{"compound": "Ag4GeSb3Te8", "space_group": "R-3m", "system": "neutral Ag vacancy (site 2 of 2), 32-atom cell", "method": "r²SCAN-L", "DOS within ~0.4 eV of E_F [states/eV per atom]": 0.357}
{"compound": "CaCoGa₄", "space_group": "Pmma, No. 51", "method": "HSE06", "DOS within ~0.4 eV of E_F [states/eV per atom]": 0.228}
{"compound": "ZrRhSn", "space_group": "P-62c", "system": "Ir substituting for Rh (9-fold site), 1 in 12", "method": "HSE12s", "DOS within ~0.4 eV of E_F [states/eV per atom]": 0.282}
{"compound": "HfTi₄NbN₆", "space_group": "P4mm, No. 99", "system": "neutral niobium on the titanium site (site 1 of 4), 48-atom cell", "method": "r²SCAN+SOC", "DOS within ~0.4 eV of E_F [states/eV per atom]": 0.397}
{"compound": "LaMnNP", "space_group": "P4/nmm, No. 129", "system": "hafnium incorporated on the lanthanum sublattice, 1 in 8", "method": "r2SCAN", "DOS within ~0.4 eV of E_F [states/eV per atom]": 0.238, "spin polarization ratio near the Fermi energy [%]": 1.57, "M_tot per cell [μ_B]": 15.18, "largest atomic spin magnetic moment [μ_B]": 2.142}
{"compound": "Y₅In₃", "space_group": "C2/c, No. 15", "system": "hafnium incorporated on the yttrium sublattice (6-fold site), 1 in 20", "method": "WC", "remark": "doubtful: the average over energy may be far from the value at the Fermi level itself, and can even change the other way", "DOS within ~0.4 eV of E_F [states/eV per atom]": 1.030}
{"compound": "La₂Pd₂Bi", "space_group": "P4/mbm, No. 127", "system": "neutral lanthanum-site vacancy, 30-atom cell", "method": "PBEsol", "DOS within ~0.4 eV of E_F [states/eV per atom]": 0.599}
{"compound": "Cu₄Pd₂AuSn", "space_group": "Amm2, No. 38", "method": "LDA", "DOS within ~0.4 eV of E_F [states/eV per atom]": 0.339}